HISS run on Au5Zn4Ge (P4/mmm), (110) facet, 9.1 Å film finished: vacuum work function = 4.8 eV
PBEsol run on Mg3In2Ga3 (C2/m) finished: mean atomic volume = 20 Å³/atom
SG4 run on Ge5Se6 (C2/m) finished: electronic DOS in a window of about ±0.4 eV centered on the Fermi energy = 0.411 states/eV per atom
r2SCAN run on NbPO5 (P4/nmm), vanadium dopant on a Nb site, 1 in 4 finished: a-axis length = 6.351 Å, cell parameter along the c axis = 4.129 Å, mean dopant–neighbour distance over the 5 closest atoms = 1.836 Å, relative change in mean atomic volume = -1.456 %
rVV10 run on VNbO4 (P-6m2) finished: max. atomic spin moment ms = 0.542 Bohr magnetons
HSE06 run on PtSiS, (100) film, about 9 Å thick, with Te for the outermost S finished: computed minimum direct band gap = 0.648 eV
r2SCAN run on Zr2TiC2 (C2/m), neutral Va_Zr defect (5-fold site), 30-atom cell finished: electronic DOS in a window of about ±0.4 eV centered on the Fermi energy = 0.527 states/eV per atom
PET-OMat-S (machine-learned potential) run on AgAuIn4 (I422) finished: polycrystalline shear modulus in the Voigt-Reuss-Hill approximation = 8.43 GPa, polycrystalline Young's modulus (Hill) = 24.04 GPa, alloy formation enthalpy from the I4/mcm parent compounds AgIn2 and AuIn2 = -2.703 meV atom⁻¹, Poisson's ratio νH in the Hill approximation = 0.426, polycrystalline P-wave velocity = 2.691 km/s, polycrystalline shear wave velocity = 0.966 km/s
LDA run on Zr5Ga3 (I4/mcm), (101) facet, 11.9 Å film (remark: doubtful: it includes the strain energy of another functional's geometry) finished: surface energy σ = 1.9 J m-2
HSE06 run on Hf2ZrCoCu2Al3 (Amm2), (010) surface, 16.7 Å film (remark: doubtful: it includes the strain energy of another functional's geometry) finished: surface energy σ = 2.0 J m-2
PBEsol run on V2OF4 (P-1), Sn_V defect, 1 in 8 (remark: doubtful: it relaxed to a cell whose proportions differ from the given one's by over 8%) finished: cell spin magnetic moment = 13 Bohr magnetons, max. atomic spin moment ms = 1.704 Bohr magnetons
r2SCAN run on Zr2AlN (R-3m), (11-20) facet, 9.6 Å film finished: computed band-gap energy = 0.0 eV
PBEsol+DMFT run on CaFe2Al3 (Cmcm), neutral N_i defect, 24-atom cell finished: largest paramagnetic-state d-shell local moment at long times = 1.075 Bohr magnetons, maximum instantaneous local moment of a d shell = 1.950 Bohr magnetons
rVV10 run on TiMoS2Se2 (Pm) finished: electronic DOS in a window of about ±0.4 eV centered on the Fermi energy = 0.285 states/eV per atom
PBEsol run on MnIr5 (P2/m) finished: electronic DOS in a window of about ±0.4 eV centered on the Fermi energy = 0.970 states/eV per atom, spin polarisation near the Fermi level = 11.63 %, max. atomic spin moment ms = 2.039 Bohr magnetons
PBEsol run on Mg3Y2Cu (R-3m), Fe substituting for Cu, 1 in 4 finished: substitutional energy = 1.1 eV
r2SCAN run on Sc5Sb4S (I4/mmm), (110) facet, 8.6 Å film finished: nearest-neighbor distance averaged over all atoms = 2.760 Å, slab thickness between the outermost nuclei = 6.206 Å, shortest interatomic distance = 2.510 Å
r2SCAN run on LaIrRhAs2 (P4/nmm), (100) facet, 4.3 Å film finished: electronic DOS in a window of about ±0.2 eV centered on the Fermi energy = 0.427 states/eV per atom
mBJ run on KLaHfZrO6 (Cm) (remark: doubtful) finished: electron effective mass = 4.61 mₑ
r2SCAN run on Fr2Pd3Te4 (Fmmm), (110) facet, 11.9 Å film finished: nearest-neighbor distance averaged over all atoms = 2.897 Å, slab thickness between the outermost nuclei = 11.00 Å, shortest interatomic distance = 2.519 Å
PET-MAD-S 1.6 (machine-learned potential) run on Sr3Zn3CdIn2Ga6 (C2) finished: compression modulus = 52 GPa
HSE12s run on TiNi4Cu3 (Fmmm) finished: electronic DOS in a window of about ±0.4 eV centered on the Fermi energy = 0.370 states/eV per atom
LDA run on ScTiNi (P-62m) (remark: doubtful: it includes the strain energy of another functional's geometry) finished: enthalpy of formation = -0.3 eV/atom
HSE06 run on HfW3N2 (P4mm) finished: compression modulus = 328 GPa
PBEsol run on FeCoNi2 (P-3m1), (10-10) facet, 8.5 Å film finished: electronic DOS in a window of about ±0.2 eV centered on the Fermi energy = 1.111 states/eV per atom, spin polarisation near the Fermi level = -70.79 %, max. atomic spin moment ms = 2.769 Bohr magnetons
HSE06 run on InAl3P3Sb (R3m), (11-20) facet, 8.1 Å film finished: conduction band minimum below the vacuum level = 4.0 eV
r2SCAN run on CsBeCl3 (C2/m), Br_Cl defect (3-fold site), 1 in 18 finished: substitutional energy = 0.5 eV
BEEF-vdW run on ZrPt6Ag (P4/mmm), neutral Va_Pt defect (next to 2 Ag, 8 Pt and 2 Zr), 32-atom cell, from the pure elements finished: E_f = 1.6 eV
HSE06 run on LaPtCu4 (F-43m), neutral Va_La defect, 24-atom cell, from the pure elements (remark: doubtful: it includes the strain energy of another functional's geometry) finished: E_f = 3.6 eV
PBEsol run on PtGaSi (P4/nmm) finished: computed band-gap energy = 0.0 eV
HSE06 run on Ga8NAs7 (R3) finished: computed energy separation between the highest filled and lowest empty states = 0.000 eV
r2SCAN run on NbRh (Pmma), Ag substituting for Rh (site 1 of 2), 1 in 12 finished: a-axis length = 13.73 Å, unit-cell edge length b = 2.837 Å, cell parameter along the c axis = 4.851 Å, mean dopant–neighbour distance over the 12 closest atoms = 2.833 Å, relative change in mean atomic volume = 0.672 %